formula	symmetry	case	method	remark	result
net ALD reaction W(CH₃)₆(g) + 2 SiH₃N(CH₃)₂(g) → WSi₂(s) + 6 CH₃(g) + 4 H₂(g) + 2 CH₃NCH₂(g)	-	-	RPBE//rev-vdW-DF2	this method missed its lab check, putting depositions too far uphill	ΔEel for the reaction 7.88 eV; Gibbs free energy of reaction at 200 °C and 1 bar partial pressure of each gas 0.87 eV; Gibbs free energy of reaction at 300 °C and 1 bar partial pressure of each gas -0.37 eV; Gibbs free energy of reaction at 400 °C and 1 bar partial pressure of each gas -1.61 eV
gas-phase reaction MoOF4 → MoOF3 + F	-	-	PBE0-D3(BJ)	-	ΔH_rxn at 298 K 419.2 kJ/mol; reaction entropy at 298 K and 1 bar 174 J/(mol K)
NH₂⁻ formation from BCl(NH₂) by gas-phase DEA with loss of neutral BCl	-	-	CCSD(T)//ωB97X-D3(BJ)	not checked against measurements	minimum energy thermochemically required for the reaction at 0 K 3.17 eV
gas-phase dissociation AsH2(OSiMe3)⁺ → AsH(OSiMe3)⁺ + H	-	-	ωB97M-V//ωB97X-D3(BJ)	not checked against measurements	D(0 K) 1.71 eV
atomic C adsorbed on Rh(111) precovered with 4.0 CHC per nm²	-	1.01 nm² cell	optB88-vdW//rev-vdW-DF2	the same calculation in rev-vdW-DF2 missed its lab check on clean surfaces; the surface itself rearranges; the layer rearranges into a lower form than its reference	formation energy referenced to gas-phase CH₄ and H₂ 1.79 eV; change in adsorption energy relative to the clean surface (positive = weaker binding) 0.33 eV
H_Si in TiSi₂(111) (C54 phase, Si termination, depth 4.4 Å)	-	axes a < b < c, H sits at the side of the vacancy, whose formation is included	RPBE on rescaled rev-vdW-DF2 geometries	the same calculation in rev-vdW-DF2 missed its lab check on pure metals; the clean surface is partly reconstructed	substitution energy (H taken from gaseous ½ H2, Si returned to solid Si) 1.92 eV
wurtzite AlN doped with Mg on 6.25% of cation sites and charge-compensated by vacancies on 2.08% of the N sites	-	stress-free, one quasi-random Al45Mg3N47 cell, single domain	DFT-LDA	not checked against measurements	piezoelectric coefficient e33 1.76 C/m2; piezoelectric coefficient e31 -0.63 C/m2; piezoelectric coefficient e15 -0.37 C/m2; thin-film piezoelectric stress constant e31,f (clamped) -1.22 C/m2
cubic Mo₃Si (trimolybdenum silicide)	Pm3̄n	Cu at the Si position (Cu_{Si})	RPBE + defect scattering theory	not checked against measurements	dρ_0/dc (c → 0) 5.42 μΩ cm per at.%
a single Rh adatom on Si(100)-(2×1), with one Cl on each dimer atom	-	-	r2SCAN+rVV10	the adatom is metastable, as it's lower once it enters or rearranges the surface; it lies within the top layers, so is no ordinary adatom	shortest distance to an Si atom at the most stable adsorption site 2.35 angstrom; perpendicular height over the clean surface's highest atom, in the most favorable site -3.28 angstrom; Bader charge at the preferred adsorption site -0.50 e; magnitude of the Hirshfeld atomic spin population N↑ − N↓ of the adatom at the minimum-energy site 0.45 Bohr magnetons
reaction MoH2Cp2* → MoHCp2* + H* on Mo(110) precovered with 1.1 (Cp) per nm²	-	1.75 nm² cell	rev-vdW-DF2	this method missed its lab check on clean surfaces' barriers; the barrier may be far too high, as the path may not begin at the reactant's lowest pose; only an estimate, as no saddle converged	apparent activation energy relative to the gas-phase reactant -3.95 eV
t-ZrO₂ (P42/nmc)	-	clamped to the polar phase's (111) plane at -2% biaxial strain, in its own lowest orientation	r2SCAN meta-GGA	the same calculation in r2SCAN+rVV10 missed its lab check	average low-frequency dielectric constant at constant strain 49.0; out-of-plane static dielectric constant (constant strain, fourfold axis ~55° from the surface normal) 67.0; ε_min^S (static, smallest principal value) 17.5; intermediate principal low-frequency dielectric constant at constant strain, ionic plus electronic 42.3; highest principal static k value at fixed strain 87.1
gaseous MnCl(CO)	-	name: carbonylchloromanganese	ωB97M-V//ωB97X-D3(BJ)	-	ground-state 2S + 1 value 5
FE KNbO₃ (tetragonal, P4mm, (001) orientation) contacted on both sides by TiC(001) electrodes shorted together	-	16 cation planes thick, ending in NbO2 below and KO above, rock-salt TiC strained to fit the film, abrupt single-domain model, polarized away from the top interface	r2SCAN+rVV10	not checked against measurements; the electrode is strained by up to 8.1%; sensitive to the k-mesh; carriers spilled into the film in r2SCAN+rVV10, so barriers and fields reflect a pinned band edge, not the interface	D-field in the middle of the film 15.6 μC/cm2
N2 adsorbed on Si0.5Ge0.5(100)-(2×1), with one H on each dimer atom	-	coverage 0.82 per nm², intact	RPBE-D3//r2SCAN+rVV10	not checked against measurements; one random arrangement of the alloy	adsorbate binding energy Eb (more negative = stronger binding) -0.11 eV
a-SiO₂ with a surface OH coverage of 4.1 per nm²	-	reaction O-H* + WCl5 → O-WCl4* + HCl at a full inhibitor layer of (dimethylamino)trimethylsilane (bound by SiMe3(NMe2) + H* → SiC3H9* + C2H7N; 2.8 per nm²), less one molecule per cell,, 1.45 nm² cell, gas at 10 Pa	transition-state theory on optB88-vdW//r2SCAN+rVV10	not checked against measurements; from a constrained structure, not a true saddle; one patch of a glass that a learned potential made; the slab has a lower form; with estimated vibrations	log10(r_net / s⁻¹) per site at 250 °C, competing reactions neglected 1.1; log10(r_net / s⁻¹) per site at 400 °C, competing reactions neglected 0.8; log10(r_net / s⁻¹) per site at 550 °C, competing reactions neglected 0.6
free-standing α-Al₂O₃(101̄0) thin film (corundum, R3̄c, 12 cation layers)	-	indexed on a 4.8 × 4.8 × 13.0 Å cell, with 3 × (O replaced by 2 F) on each face per 62 Å² cell	r2SCAN+rVV10	not checked against measurements	surface stress f along the 4.75 Å cell axis (f > 0 for tension) -1.84 N/m; tension-positive surface stress at right angles to the cell's 4.75 Å side 0.02 N/m; absolute shear surface stress along the 4.75 Å lattice vector 0.01 N/m